DFT results

| compound | space group | method | modulus of rigidity [GPa] | Young modulus [GPa] |
|---|---|---|---|---|
| monoclinic Pd5Se4 | P21/c | r²SCAN | 30 | 82 |
| triclinic TlLu7Ge4O20 | P1 | r²SCAN | 58 | 154 |